Simulation summary

cadmium monoxide in F-43m, no. 216, gallium-for-cadmium substitution, substituted fraction x = 1/16 by DFT (PBE) => lattice constant a 5.118 Å, mean distance from the doped site to its 4 nearest neighbours 1.909 Å, change in volume per atom -2.085 %